r2SCAN predicts that beryllium chromium oxide (BeCrO₄) (No. 82) has a total magnetic moment per atom of 0.00 μB per atom.
r2SCAN gives RbNbMoO6 (Cc) a total magnetic moment per atom of 0.00 μB per atom.
r2SCAN+rVV10 gives RbIBrCl (No. 8) a total magnetic moment per atom of 0.00 μB per atom.
r2SCAN+U gives nickel manganese oxide (Ni₃MnO₄) (No. 166) a total magnetic moment per atom of 0.00 μB per atom.
r2SCAN gives samarium cobalt germanide (SmCoGe₂) (No. 63) (remark: 4f moments left out) a total magnetic moment per atom of 0.00 μB per atom.
r2SCAN+rVV10 gives Rb₆O₂Te (No. 162) a total magnetic moment per atom of 0.00 μB per atom.
optB86b-vdW predicts that BiHgF3 (R3m) has a total magnetic moment per atom of 0.00 μB per atom.
r2SCAN predicts that ScBr₃Cl₂O₄ (No. 5) has a total magnetic moment per atom of 0.00 μB per atom.
rev-vdW-DF2 predicts that hafnium beryllium hydride (HfBe₂H₂) (No. 191) has a total magnetic moment per atom of 0.00 μB per atom.
r2SCAN gives the Sc-Tc-Ru compound Sc₂Tc₃Ru (No. 194) a total magnetic moment per atom of 0.00 μB per atom.
PBEsol predicts that RaSrHf2O6 (Cmcm) has a total magnetic moment per atom of 0.00 μB per atom.
r2SCAN predicts that tantalum niobium germanide (TaNb₂Ge) (No. 131) has a total magnetic moment per atom of 0.00 μB per atom.
r2SCAN gives Ti2Mo2SnC3 (P3m1) a total magnetic moment per atom of 0.00 μB per atom.
r2SCAN+D4 predicts that BC2N (Pmm2) has a total magnetic moment per atom of 0.00 μB per atom.
PBEsol predicts that yttrium vanadium boride (YV₃B₂) (No. 191) has a total magnetic moment per atom of 0.00 μB per atom.
r2SCAN+rVV10 gives BiYOS₂ (No. 129) a total magnetic moment per atom of 0.00 μB per atom.
r2SCAN+rVV10 gives BiSbOS₂ (No. 11) a total magnetic moment per atom of 0.00 μB per atom.
r2SCAN gives AlBr₂O₆Cl (No. 1) a total magnetic moment per atom of 0.00 μB per atom.
r2SCAN+rVV10 gives Cu3VO4 (I-42m) a total magnetic moment per atom of 0.00 μB per atom.
r2SCAN+rVV10 gives K2BeCl4 (I-42m) a total magnetic moment per atom of 0.00 μB per atom.
r2SCAN predicts that strontium magnesium arsenide (SrMg₅As₄) (No. 164) has a total magnetic moment per atom of 0.00 μB per atom.
r2SCAN predicts that AlSr₂SbO₆ (No. 12) has a total magnetic moment per atom of 0.00 μB per atom.
HSE06 gives Ac2O3 (P-3m1) a total magnetic moment per atom of 0.00 μB per atom.
PBE gives yttrium rhodium phosphide (YRhP) (No. 194) a total magnetic moment per atom of 0.00 μB per atom.